r2SCAN+rVV10 gives a free-standing HfO₂ slab (parent phase: polar orthorhombic Pca21, orientation: (101), cation layers: 8) (polar direction c, surface excess of 1 O per 36 Å² on each side, as peroxo species) (remark: not checked against measurements; it may have no barrier to the lower form; only metastable) a mean bond length of peroxide O bound to 2 cations (at the polarization's positive face) of 2.22 Å and a mean Bader charge of peroxide O bound to 2 cations (at the polarization's positive face) of -0.69 e.